DFT results

orthorhombic barium zirconium oxide (BaZrO3) (Imma) | r²SCAN | density ρ 6.18 g/cc | formation energy ΔE_cp relative to the most competing phases -52 meV atom⁻¹ | energy of cohesion 6.85 eV/atom [experimental value: BaZrO3 (cubic, Pm-3m): density 6.26 g/cm³ (theoretical density)]
triclinic strontium niobium oxide (Sr6Nb2O11) (P1) | r²SCAN+rVV10 | density ρ 4.92 g/cc | formation energy ΔE_cp relative to the most competing phases 70 meV atom⁻¹ | energy of cohesion 6.11 eV/atom
BaSrTi2O6 (Fm-3m) | r²SCAN | density ρ 5.60 g/cc | energy of cohesion 6.44 eV/atom
orthorhombic Al4CO4 (Cmc21) | r²SCAN | density ρ 2.74 g/cc | formation energy ΔE_cp relative to the most competing phases -2 meV atom⁻¹ | energy of cohesion 6.21 eV/atom
monoclinic magnesium nickel tungsten nitride (MgNiW4N8) (P2/m) | r²SCAN | density ρ 10.34 g/cc | formation energy ΔE_cp relative to the most competing phases 189 meV atom⁻¹ | energy of cohesion 5.89 eV/atom | density of states at the Fermi energy 0.36 per eV per atom
hexagonal lanthanum platinum boride (LaPt2B) (P6222) | r²SCAN | density ρ 12.63 g/cc | formation energy ΔE_cp relative to the most competing phases -14 meV atom⁻¹ | energy of cohesion 6.38 eV/atom | density of states at the Fermi energy 0.26 per eV per atom
trigonal yttrium hafnium molybdenum oxide (Y18HfMo5O36) (P-3) | r²SCAN+U | density ρ 5.49 g/cc | formation energy ΔE_cp relative to the most competing phases 37 meV atom⁻¹
rhombohedral rubidium lanthanum sulfide (Rb2La2S3) (R-3m) | r²SCAN+rVV10 | density ρ 3.76 g/cc | formation energy ΔE_cp relative to the most competing phases 30 meV atom⁻¹ | energy of cohesion 4.69 eV/atom | density of states at the Fermi energy 0.37 per eV per atom
orthorhombic cerium platinum oxide (Ce4PtO9) (Fmmm) | r²SCAN | density ρ 7.99 g/cc | formation energy ΔE_cp relative to the most competing phases 23 meV atom⁻¹ | energy of cohesion 6.60 eV/atom
orthorhombic sodium palladium boride (NaPd2B2) (Fddd) | r²SCAN | density ρ 5.81 g/cc | formation energy ΔE_cp relative to the most competing phases 247 meV atom⁻¹ | energy of cohesion 4.34 eV/atom | density of states at the Fermi energy 0.26 per eV per atom
trigonal As2C5Zr6 (P-3m1) | r²SCAN | density ρ 6.56 g/cc | formation energy ΔE_cp relative to the most competing phases 130 meV atom⁻¹ | energy of cohesion 6.89 eV/atom | density of states at the Fermi energy 0.25 per eV per atom
tetragonal ruthenium niobium oxide (Ru3Nb4O14) (P42/mnm) | r²SCAN | density ρ 6.29 g/cc | formation energy ΔE_cp relative to the most competing phases 43 meV atom⁻¹ | energy of cohesion 6.24 eV/atom | density of states at the Fermi energy 0.22 per eV per atom
orthorhombic Cs-Pd-Au compound Cs2PdAu2 (Cmce) | r²SCAN+rVV10 | density ρ 8.58 g/cc | formation energy ΔE_cp relative to the most competing phases -10 meV atom⁻¹ | energy of cohesion 2.99 eV/atom | density of states at the Fermi energy 0.23 per eV per atom
orthorhombic lithium mercury gallium selenide (LiHg2GaSe4) (Pna21) | r²SCAN | density ρ 6.29 g/cc | formation energy ΔE_cp relative to the most competing phases 6 meV atom⁻¹ | energy of cohesion 2.58 eV/atom
Tm3Ni6Al2 (Im-3m) | r²SCAN | density ρ 8.99 g/cc | formation energy ΔE_cp relative to the most competing phases -28 meV atom⁻¹ | density of states at the Fermi energy 0.47 per eV per atom
rhombohedral GeTe4Y2 (R-3m) | r²SCAN+rVV10 | density ρ 5.59 g/cc | formation energy ΔE_cp relative to the most competing phases 97 meV atom⁻¹ | energy of cohesion 4.38 eV/atom